When YS<sub>2</sub> (yttrium sulfide) (space group C2/m, monoclinic) is calculated with HSE06, the computed E<sub>g</sub> is 2.89 eV.